At the HSE level, a Si dangling bond (backed by three Si, a centre of the Pb family) with N in place of the Si near the interface of SiO2 on a Si(001) substrate (model #3) (in the silicon, 0.9 Å away from interface 1) (remark: one site in one model; not checked against measurements) shows a passivation reaction energy (negative if exothermic) exchanging atoms with N2 molecules and Si (Fermi level at mid-gap of Si) of -1.82 eV.
According to HSE, a Si dangling bond (backed by two Ge and one Si) with N in place of the Si near the interface of HfO2/SiO2 on Si0.75Ge0.25(001) strained to Si (0.6 Å inside Si0.75Ge0.25 from its lower (001) interface with SiO2 (interface 4)) (remark: one site in one model; not checked against measurements) has a passivation reaction energy (negative if exothermic) exchanging atoms with N2 molecules and Si (Fermi level at mid-gap of Si0.75Ge0.25) of -0.48 eV.
According to HSE, N_Si at a Si dangling-bond site backed by three C atoms near the SiO2/4H-SiC{0001} interface (0.8 Å from the SiO2/4H-SiC(0001) Si-face interface (interface 1), on the 4H-SiC side) (remark: one site in one model; not checked against measurements) has a passivation reaction energy (negative if exothermic) exchanging atoms with N2 molecules and Si (Fermi level at mid-gap of 4H-SiC) of 3.11 eV.
According to r²SCAN, a Si dangling bond (backed by three C) with N in place of the Si near the interface of Al2O3 on 4H-SiC(0001) (0.9 Å from the Al2O3/4H-SiC(0001) Si-face interface (interface 1), on the 4H-SiC side) (remark: one site in one model; not checked against measurements) has a passivation reaction energy (negative if exothermic) exchanging atoms with N2 molecules and Si (Fermi level at mid-gap of 4H-SiC) of 3.03 eV.
At the HSE level, a Si dangling bond (backed by three Si, a centre of the Pb family) with N in place of the Si near the interface of SiO2 on Si0.75Ge0.25(110) strained to Si (0.8 Å into the Si0.75Ge0.25 from interface 2) (remark: one site in one model; not checked against measurements) shows a passivation reaction energy (negative if exothermic) exchanging atoms with N2 molecules and Si (Fermi level at mid-gap of Si0.75Ge0.25) of -1.50 eV.
At the HISS level, substitutional N on a threefold-coordinated Si site with three Si neighbors near the Al2O3/Si(001) interface (0.6 Å inside the Si from interface 2, where its bottom (001) surface meets Al2O3) (remark: one site in one model; not checked against measurements) shows a passivation reaction energy (negative if exothermic) exchanging atoms with N2 molecules and Si (Fermi level at mid-gap of Si) of -0.87 eV.